monoclinic CuPdY (C2/m, No. 12) was studied in DFT (r2SCAN), where its heat of formation equals -0.59 eV/atom.